DFT results

Within r2SCAN, Ga2SnO4 (Ama2) is found to have a G of 24 GPa and a Young's modulus of 64 GPa. Within r2SCAN, Mg2Pd7Hg3 (I4/mmm) is found to have a r2SCAN plasma frequency of 4.16 eV, a r2SCAN resistivity of a square wire of width 8 nm at 300 K of 29.8 μΩ cm, a Ziman resistivity ρe-ph at T = 77 K (r²SCAN) of 2.01 μΩ cm, a τ_Drude (300 K, r2SCAN) of 26.9 fs, a temperature coefficient of the phonon-limited resistivity at 300 K in r2SCAN of 0.350 % per K and a ρ_max/ρ_min over crystal directions of 1.09. Cs2LiTmCl6 (Fm-3m) was studied in r2SCAN, where its G equals 13 GPa and its Young's modulus equals 32 GPa. hexagonal GeSb₄Te₇ (P3̄m1) was studied in r2SCAN+rVV10, where its compression modulus equals 34 GPa. Na₂Se₂O₇ (P1̄) was studied in DD-r2SCANH with spin-orbit coupling, where its calculated band-gap energy equals 7.7 eV. Within r2SCAN, TiSnSb (Fddd) (remark: with spin-orbit coupling) is found to have an E_compound − E_competing phases of 51 meV per atom. Within HSE06, PbLa₃O₆ (C2/c) is found to have a formation energy from the elements of -2.8 eV/atom. Zn₄(P₂S₆)₃ (C2/m) was studied in HSE06, where its calculated band-gap energy equals 2.8 eV. Within r2SCAN, for the best-conducting or the mean polarisation, Sc₃Bi₂Se (P3̄m1) (remark: above a zero of ε1 at 0.94 eV that is too damped to count) is found to have a ħω_p of the lowest plasmon (most conductive polarisation or polarisation average) of 15.85 eV. Within Boltzmann equation in r2SCAN, with Si's mass set to 72.6, Li₄Ca₂MgSi₂N₆ (C2/m) (temperature: 300, mass of: Si, mass: 72.6) is found to have a r2SCAN Boltzmann-transport lattice thermal conductivity κ_lat at 300 K, averaged over x, y and z, with the mass of one element artificially changed of 8.24 W/(m·K), a phonon thermal conductivity κph in the highest-κ direction at 300 K, from the Boltzmann equation with r2SCAN and a modified mass for one element of 11.21 W/(m·K), a minimum over directions of the lattice thermal conductivity κl at 300 K from r2SCAN Boltzmann transport with mass substitution on one element of 5.93 W/(m·K), a κL,max/κL,min at 300 K (r²SCAN, BTE, mass of one element modified) of 1.89, an isotopically pure average lattice thermal conductivity at 300 K (r2SCAN, BTE, one element's mass changed) of 8.36 W/(m·K) and a mean fractional linewidth ⟨Γ/ω⟩ at T = 300 K from the phonon BTE (r2SCAN, one element assigned a different mass) of 2.20 %. Within r2SCAN+rVV10, chalcopyrite BeGeAs₂ is found to have a compression modulus of 79 GPa. Sr₂Zr₇O₁₆ (R3̄) was studied in HSE06, where its calculated band-gap energy equals 5.7 eV. Within r2SCAN, Fe₅(PO₄)₄ (P1̄) is found to have a formation energy from the elements of -2.1 eV/atom. NdCu3Fe4O12 (Im-3) was studied in r2SCAN+U, where its r2SCAN+U BTE 4ph share of heat-carrying phonon scattering at T = 300 K equals 3.4 %. Within r2SCAN with independent particles and HSE06's gap, Bi₂(SO₄)₃ (R3̄) is found to have an Abbe's number of 38.9, a polarization anisotropy of the absorption onset of 0.00 eV, an independent-particle electronic dielectric constant of 2.77, a theoretical maximum solar cell efficiency for a film 500 nm thick of 0.0 % and an α at λ = 589 nm of 0.00 per μm. Dy₃Co₂Ge₄ (C2/m) was studied in r2SCAN, where its blueshift of the highest-frequency Raman-active mode under 1% linear compression equals 13.2 cm-1. CaMnSnO4 (Imma) was studied in r2SCAN+U, where its net spin moment equals 0.0 μB/atom. Within r2SCAN+rVV10, the (132) surface of Mg4ZnSe5 (I-4) is found to have a surface energy γ of 0.6 J/m2. Within Boltzmann equation in r2SCAN, ilmenite-type ZnGeO₃ is found to have a fraction of the phonon thermal conductivity carried by interband tunneling at 300 K (r2SCAN BTE) of 4.00 %, a highest-to-lowest directional ratio of lattice thermal conductivity κl at 300 K obtained by solving the BTE with r2SCAN force constants of 1.49, a 300 K lattice thermal conductivity (LTC) in the lowest-κ direction from r2SCAN Boltzmann transport calculations of 7.15 W/(m·K), a mean phonon Γ/ω at 300 K (r2SCAN BTE) of 1.80 % and an average κL (r2SCAN, 300 K) of 9.5 W/(m·K). ScAlO3 perovskite (Pnma) was studied in r2SCAN+rVV10, where its maximum acousto-optical figure of merit n⁶p²/(ρv³) for longitudinal sound waves equals 0.16 10⁻¹⁵ s³/kg, its max. Brillouin FOM (n⁷p²/ρv) equals 5.9 10⁻⁹ m² s/kg, its orientation-averaged dn/dp equals -0.33 10⁻³ per GPa and its highest photoelastic stress coefficient equals 1.37 per TPa. Within r2SCAN, ordered MgSiAs₁.₅P₀.₅ (C2) is found to have a κph,a (300 K, r2SCAN BTE) of 18.12 W/(m·K), a κ_lat,b (300 K, BTE, r2SCAN) of 17.09 W/(m·K), a κL,c(300 K) from DFT (r2SCAN) + phonon BTE of 17.75 W/(m·K), a cutoff MFP giving half of the total lattice thermal conductivity at 300 K by the BTE with the r2SCAN meta-GGA of 220.4 nm, an average LTC at 300 K excluding isotope scattering, from r2SCAN Boltzmann transport calculations of 17.92 W/(m·K) and a four-phonon (4ph) share of scattering among the phonons responsible for heat transport at 300 K from the Peierls–Boltzmann equation in r2SCAN of 7.4 %. Within r2SCAN, Ba3La4O9 (R3) is found to have an electronic dielectric constant of 3.96, a minimum optical phonon frequency at q = 0 of 43 cm-1, a maximum zone-center phonon frequency with LO-TO splitting of 596 cm-1 and a mean infrared-active phonon frequency of 82 cm-1. ordered Sn₀.₅Si₀.₅Te (Pm) was studied in r2SCAN+rVV10, where its compression modulus equals 36 GPa. BaW₂O₆ (100) (Cmcm) was studied in r2SCAN, where its surface energy γ equals 1.1 J/m2. InAl₂P₃ (Imm2) was studied in r2SCAN, where its formation energy from the elements equals -0.6 eV/atom. La₅InTe₄ (I4/m) (gap: HSE06, wavelength: 365, period: 100, width: 30, height: 150) was studied in Meep, on PBEsol, where its wire grid polarizer contrast ratio at 365 nm equals 19.8 dB and its transmission of the wire grid at 365 nm equals 69 %. ordered CdSiAs₀.₅P₁.₅ (C2) was studied in derived from AMSET without the carriers' screening of phonons (r2SCAN's bands fitted to HSE06's, with spin-orbit coupling), and from the phonons' Boltzmann equation (r2SCAN), where its peak p-type ZT at 600 K with the lattice thermal conductivity scaled from 300 K equals 0.234. LiFeCr₄O₈ (F4̄3m) was studied in r2SCAN+U, where its compression modulus equals 173 GPa. Within rev-vdW-DF2, Ta₅S₂ (I4/mmm) is found to have a net spin moment of 0.0 μB/atom. The (100) surface of Sn3Te4 (Pm-3m) was studied in r2SCAN (remark: perhaps lowered by a distortion), where its surface energy γ equals 0.1 J/m2. Sc₅Re₂C₇ (Cmmm) was studied in r2SCAN, where its formation energy from the elements equals -0.6 eV/atom. Within r2SCAN, Hf₄NiIr (F4̄3m) is found to have an atomic volume of 18 Å³ per atom.